Simulation summary

rhombohedral Y3In3TiS8 [R-3m] / r2SCAN+rVV10 / yttrium phonon band centre: 148 cm⁻¹ / indium phonon band centre: 54 cm⁻¹ / titanium phonon band centre: 191 cm⁻¹ / sulfur phonon band centre: 217 cm⁻¹
triclinic InSnVF6 [P1] / r2SCAN+U+rVV10 / indium phonon band centre: 69 cm⁻¹ / tin phonon band centre: 109 cm⁻¹ / vanadium phonon band centre: 312 cm⁻¹ / fluorine phonon band centre: 262 cm⁻¹
monoclinic Zn2MnO3 [Cc] / r2SCAN+U / zinc phonon band centre: 181 cm⁻¹ / manganese phonon band centre: 194 cm⁻¹ / oxygen phonon band centre: 436 cm⁻¹
tetragonal YRu2Ge2 [I4/mmm] / r2SCAN / yttrium phonon band centre: 109 cm⁻¹ / ruthenium phonon band centre: 185 cm⁻¹ / germanium phonon band centre: 209 cm⁻¹
hexagonal KZnSb [P63/mmc] / r2SCAN+rVV10 / potassium phonon band centre: 107 cm⁻¹ / zinc phonon band centre: 137 cm⁻¹ / antimony phonon band centre: 107 cm⁻¹
orthorhombic YIrAl [Pnma] / r2SCAN / yttrium phonon band centre: 141 cm⁻¹ / iridium phonon band centre: 97 cm⁻¹ / aluminum phonon band centre: 263 cm⁻¹
Al6C3N2 [R-3m] / r2SCAN / phonon band center: 487 cm⁻¹ / Debye temperature from the mean lattice vibrational frequency: 934 K / largest phonon DOS gap: 0 cm⁻¹ / E_ZPE: 90.5 meV atom⁻¹ / heat capacity per unit mass at constant volume and 298 K: 0.783 kJ/(kg K)
SrCoGe2O6 [C2/c] / r2SCAN+U / strontium phonon band centre: 142 cm⁻¹ / cobalt phonon band centre: 199 cm⁻¹ / germanium phonon band centre: 295 cm⁻¹ / oxygen phonon band centre: 457 cm⁻¹
orthorhombic Mg2ZnO3 [Cmc21] / r2SCAN / magnesium phonon band centre: 360 cm⁻¹ / zinc phonon band centre: 186 cm⁻¹ / oxygen phonon band centre: 452 cm⁻¹
rhombohedral K2Nd2IrO7 [R-3c] / r2SCAN / potassium phonon band centre: 145 cm⁻¹ / neodymium phonon band centre: 133 cm⁻¹ / iridium phonon band centre: 195 cm⁻¹ / oxygen phonon band centre: 396 cm⁻¹
orthorhombic Cs2BeTe2 [Ibam] / r2SCAN+rVV10 / cesium phonon band centre: 56 cm⁻¹ / beryllium phonon band centre: 363 cm⁻¹ / tellurium phonon band centre: 87 cm⁻¹
cubic Zn8Se7S [F-43m] / r2SCAN / zinc phonon band centre: 147 cm⁻¹ / selenium phonon band centre: 163 cm⁻¹ / sulfur phonon band centre: 257 cm⁻¹